CuLi₂Rb₃S₅TeZn₃ (space group Imm2) by r²SCAN+rVV10 -> calculated energy gap 1.28 eV
intermetallic PdPt₃Pb₄ (space group P3̄m1), (101̄0) slab, slab: large by RPBE -> energy of hydrogen adsorption with the revised Perdew–Burke–Ernzerhof (RPBE) functional -0.24 eV, energy of sulfur adsorption with the revised Perdew–Burke–Ernzerhof (RPBE) functional -0.19 eV, DFT-RPBE ΔΔE_ads(H − S) -0.05 eV
CuIrNi₄TaTe₂ (space group C2/m) by r2SCAN -> total magnetic moment per atom 0.00 Bohr magnetons per atom
ordered In₀.₄₃₇₅Ga₀.₀₆₂₅Al₀.₅As (space group P4̄) by r2SCAN -> enthalpy of formation -0.51 eV/atom